We ran HSE06-D3(BJ)//r²SCAN+rVV10 on the etch step (*Si)SiF3 + F2(g) → *SiF + SiF4(g) (F2 breaking the last Si-Si back bond; once the site has reacted with 2 F2) on Si(111), with one F on each top Si atom (1.15 nm² cell) (remark: not checked against measurements; a better way to the gas may need less; an adsorbed atom starts beneath the surface; other bonds change too; the product probably lies well above its usual form) and found that its desorption energy of the gaseous product is 0.34 eV.
When the etch step *OH + *OH → *O + H2O(g) (H2O forming from OH and a neighbouring OH; once the site has reacted with 2 HCl) on uncovered amorphous HfO2 surface (lateral cell area of 1.19 nm²) is calculated with rev-vdW-DF2//r²SCAN+rVV10 (remark: not checked against measurements; a better way to the gas may need less; one patch of a glass that a learned potential made), the desorption energy of the gaseous product is 1.15 eV.
We ran RPBE//r²SCAN+rVV10 on the reaction O-H* + (O)2WF4* → (O)3WF3* + HF (later ligand exchange; following O-H* + WF6 → O-WF5* + HF and then O-H* + O-WF5* → (O)2WF4* + HF; the grafted W is bonded to two O of the surface) on amorphous SiO2 with 4.1 OH/nm² (1.45 nm² slab cell) (remark: not checked against measurements; includes a rearrangement after desorption; may be largely strain; one patch of a glass that a learned potential made) and found that its desorption energy of the gaseous product is -1.34 eV.
When the reaction H* + H* → H2(g) (recombinative desorption; both atoms leave one Ge atom) with both atoms from the first of two neighbouring top atoms that aren't dimerised (GeH-H and GeH-H) on H-covered Si(001)-2×1, with its top layer of Ge (2.36 nm² cell) is calculated with HSE06-D3(BJ)//r²SCAN+rVV10 (remark: not checked against measurements; includes a rearrangement after desorption), the desorption energy of the gaseous product is -0.14 eV.